First-principles data

We ran ωB97X-D3(BJ) on the encounter complex for gas-phase conversion of TaH₃Br₂ and AlH₃ into TaH₄Br and AlH₂Br by ligand exchange (singlet) and found that its r(Ta–Br) of the scissile bond is 2.42 Å, its MBO(Ta–Br) for the bond broken during the reaction is 1.18, its r(Al–H) of the scissile bond is 1.73 Å, its MBO(Al–H) for the bond broken during the reaction is 0.39, its Ta-H bond distance (bond that forms during the reaction) is 1.86 Å and its Mayer bond order (MBO) of the Ta–H bond created during the reaction is 0.55.